Compound & Space group & Theory & Remark & Formation energy per atom [eV per atom] \\
\hline
ScGeGaTe$_4$ & I$\bar{4}$m2 & BLYP & doubtful: it includes the strain energy of another functional's geometry & -0.3 \\
H$_{12}$CuSnN$_2$O$_6$ & P$\bar{1}$ & vdW-DF-C09 & doubtful: it includes the strain energy of another functional's geometry & -0.9 \\